Relaxed structures from a DFT study of these cases:
- trihydrido(trimethylamine)aluminium adsorbed on amorphous SiO2 with 4.1 OH per nm²
- the reaction O-H* + AlH3(NMe3) → O-AlH2(NMe3)* + H2 (AlH3(NMe3) = trihydrido(trimethylamine)aluminium) on amorphous SiO2 with 4.1 OH per nm²
- the reaction AlH3(NMe3) → AlH3* + NMe3 (AlH3(NMe3) = trihydrido(trimethylamine)aluminium) on amorphous SiO2 with 4.1 OH per nm²

They can include metastable forms and reference structures, such as a clean host or a free molecule. Learned potentials proposed many of the starting structures, and made any amorphous part.

A slab (H12O60Si29), relaxed in r2SCAN+rVV10 with the first 34 atoms held:
101
Lattice="12.0481 0 0 -0.1842 12.0409 0 0 0 30" pbc="T T F"
H 6.495 8.504 6
H 1.397 2.37 6.221
H 5.891 4.253 6.189
H 11.44 11.547 6.236
O 0.269 11.59 6.618
O 0.771 2.226 6.933
O 8.161 3.645 7.092
H 10.634 4.226 7.212
Si 6.606 3.958 7.436
Si 6.571 8.685 7.449
Si 0.771 0.764 7.654
O 7.192 10.182 7.744
H 2.94 4.14 7.884
Si 9.444 3.98 8.027
O 5.941 2.668 8.148
O 7.549 7.546 8.092
O 5.076 8.57 8.086
O 2.237 0.405 8.21
O 6.488 5.182 8.481
O 9.145 0.083 8.704
O 11.695 0.874 8.784
O 9.067 5.368 8.81
O 3.884 10.753 8.875
O 9.703 2.679 8.951
Si 7.654 6.183 8.968
Si 7.948 10.878 9
Si 3.326 0.06 9.346
Si 10.2 1.178 9.301
Si 4.285 9.267 9.312
O 8.806 9.659 9.647
O 2.968 8.441 9.835
O 6.863 11.426 10.101
O 5.329 9.28 10.562
O 2.308 11.819 10.685
Si 3.02 4.281 9.326
O 3.017 5.879 9.454
O 4.472 1.163 9.659
Si 5.369 2.511 9.667
O 4.389 3.744 9.992
O 1.812 3.556 10.13
O 7.333 6.415 10.543
Si 2.855 7.014 10.556
O 6.546 2.624 10.787
O 10.347 1.091 10.902
O 1.402 6.783 11.246
Si 9.181 9.495 11.218
O 10.657 10.034 11.504
O 11.749 3.26 11.553
O 4.131 7.024 11.571
Si 1.318 3.282 11.652
O 9.023 7.97 11.698
Si 7.082 11.496 11.717
O 9.057 3.179 11.765
Si 10.463 2.354 11.92
Si 4.966 8.393 11.912
Si 7.618 2.444 11.994
Si 7.689 7.093 11.959
Si 1.992 0.263 12.138
O 7.947 0.866 12.06
O 8.127 10.338 12.098
O 1.966 1.897 12.219
O 0.308 11.792 12.357
O 6.404 7.949 12.506
O 1.757 4.556 12.593
Si 1.18 6.079 12.689
O 5.819 11.352 12.724
Si 11.389 10.604 12.825
O 3.994 9.225 12.89
O 8.053 6.073 13.165
O 11.715 6.022 13.287
O 2.713 11.566 13.259
O 10.723 1.826 13.411
O 0.168 9.325 13.384
O 7.117 2.839 13.483
O 1.908 7.14 13.702
O 10.342 11.251 13.889
Si 3.338 10.247 13.971
Si 1.09 8.417 14.353
Si 5.902 11.375 14.386
Si 10.261 0.71 14.495
H 7.366 9.671 14.549
Si 8.421 6.449 14.698
O 8.735 1.091 14.839
O 8.279 8.071 14.832
O 6.175 0.846 14.924
Si 7.356 1.949 14.851
Si 11.476 6.191 14.907
O 2.246 9.427 14.872
O 7.169 10.544 14.918
O 4.514 10.749 14.938
O 9.9 6.03 15.166
O 0.043 7.656 15.361
H 8.758 8.497 15.55
H 6.484 5.777 15.577
O 7.426 5.644 15.711
O 11.196 0.772 15.814
O 0.125 5.001 15.755
H 7.445 3.856 16.032
H 1.031 5.113 16.047
O 7.284 2.906 16.135
H 11.136 1.558 16.362

A slab (AlC3H24NO60Si29), relaxed in r2SCAN+rVV10 with the first 34 atoms held:
118
Lattice="12.0481 0 0 -0.1842 12.0409 0 0 0 30" pbc="T T F"
H 6.495 8.504 6
H 1.397 2.37 6.221
H 5.891 4.253 6.189
H 11.44 11.547 6.236
O 0.269 11.59 6.618
O 0.771 2.226 6.933
O 8.161 3.645 7.092
H 10.634 4.226 7.212
Si 6.606 3.958 7.436
Si 6.571 8.685 7.449
Si 0.771 0.764 7.654
O 7.192 10.182 7.744
H 2.94 4.14 7.884
Si 9.444 3.98 8.027
O 5.941 2.668 8.148
O 7.549 7.546 8.092
O 5.076 8.57 8.086
O 2.237 0.405 8.21
O 6.488 5.182 8.481
O 9.145 0.083 8.704
O 11.695 0.874 8.784
O 9.067 5.368 8.81
O 3.884 10.753 8.875
O 9.703 2.679 8.951
Si 7.654 6.183 8.968
Si 7.948 10.878 9
Si 3.326 0.06 9.346
Si 10.2 1.178 9.301
Si 4.285 9.267 9.312
O 8.806 9.659 9.647
O 2.968 8.441 9.835
O 6.863 11.426 10.101
O 5.329 9.28 10.562
O 2.308 11.819 10.685
Si 2.982 4.27 9.333
O 3.002 5.869 9.456
Si 5.339 2.513 9.635
O 4.468 1.156 9.652
O 4.348 3.724 9.999
O 1.766 3.543 10.137
O 7.357 6.412 10.548
O 6.585 2.628 10.644
Si 2.887 7.011 10.56
O 10.292 1.09 10.911
Si 9.248 9.522 11.216
O 1.473 6.752 11.307
O 10.769 9.925 11.496
O 11.714 3.193 11.618
O 4.178 7.022 11.552
Si 1.285 3.22 11.657
O 9.024 8.008 11.708
Si 7.139 11.553 11.71
O 9.008 3.229 11.76
Si 10.375 2.343 11.943
Si 7.541 2.536 11.928
Si 5.003 8.39 11.905
Si 7.711 7.107 11.957
O 7.868 0.967 12.137
O 8.275 10.478 12.083
Si 1.987 0.209 12.156
O 1.934 1.843 12.224
O 0.322 11.705 12.439
O 6.44 7.975 12.495
O 1.751 4.465 12.62
Si 1.263 6.009 12.723
O 5.877 11.334 12.707
Si 11.62 10.32 12.822
O 4.056 9.224 12.896
O 0.69 9.126 12.996
O 6.784 3.091 13.237
O 8.072 6.108 13.186
O 11.776 6.041 13.274
O 2.772 11.562 13.266
O 10.487 1.828 13.458
O 2.073 6.94 13.804
Si 3.447 10.266 13.973
O 10.762 10.461 14.16
Si 1.344 8.349 14.254
Si 5.967 11.527 14.347
Si 6.871 2.467 14.744
Si 8.378 6.633 14.688
H 7.514 9.951 14.672
O 6.134 1.031 14.784
Si 11.467 6.355 14.848
O 8.179 8.237 14.823
O 2.422 9.373 14.89
O 4.63 10.808 14.923
O 7.311 10.863 14.943
Si 9.979 1.811 14.988
O 8.446 2.304 15.107
O 9.896 6.271 15.121
O 0.122 7.797 15.217
H 8.908 8.655 15.37
H 10.072 0.431 15.477
O 7.354 5.882 15.726
O 6.128 3.417 15.802
H 11.247 3.568 15.836
H 6.497 4.316 15.832
O 0.032 5.178 15.809
H 0.988 5.11 15.883
Al 10.865 10.261 15.896
O 10.944 2.655 15.966
H 9.849 9.065 16.246
H 6.876 6.491 16.294
H 0.325 10.371 16.361
H 8.765 0.33 17.204
H 11.084 1.099 17.495
H 8.186 10.671 17.459
N 10.222 11.143 17.721
C 8.792 11.501 17.819
C 11.25 0.243 18.141
H 0.063 11.986 18.076
H 9.822 9.198 18.446
H 11.519 9.708 18.564
C 10.483 10.031 18.666
H 8.535 11.725 18.86
H 11.009 0.517 19.173
H 10.311 10.377 19.689
